Calculated properties

C12H8ClFN4O7 (space group P-1) was studied in r2SCAN+rVV10, where its electron effective mass equals 14.00 electron masses.
Within r²SCAN, GeO2 (space group Pbcn) is found to have an electron effective mass of 0.27 electron masses.
HgAlTeBr (space group P3m1) was studied in r2SCAN+rVV10, where its electron effective mass equals 0.34 electron masses.
Within r²SCAN, Rb2Li2HfS4 (space group C2/m) is found to have an electron effective mass of 0.60 electron masses.
InSnBr2F (space group P21/m) was studied in r2SCAN+rVV10, where its electron effective mass equals 0.40 electron masses.
Ag3PdSc3O8 (space group C2/m) was studied in r²SCAN, where its electron effective mass equals 1.50 electron masses.
Within r2SCAN+rVV10, Cs3Y2Br9 (space group R-3c) is found to have an electron effective mass of 4.40 electron masses.
CsAsBrF3 (space group P-1) was studied in r²SCAN, where its electron effective mass equals 4.80 electron masses.
TaIrS4 (space group Pmn21) was studied in r2SCAN+rVV10, where its electron effective mass equals 1.10 electron masses.
Within r²SCAN, K5Eu2Si4O13F (space group P21/m) is found to have an electron effective mass of 43.00 electron masses.
NaTbSiS4 (space group P21/m) was studied in r²SCAN, where its electron effective mass equals 1.00 electron masses.
Within r2SCAN+U, MgMn4O4F6 (space group P1) is found to have an electron effective mass of 4.00 electron masses.